crystal	system	method	remark	most stable charge state over the full Ge bandgap [e]
an O dangling bond (backed by one Ge) with F in place of the O near the interface of GeO2 on Ge(001) (model 2)	4.3 Å into the amorphous GeO2 from interface 2	r2SCAN	one site in one model; shallow levels aren't counted	0.00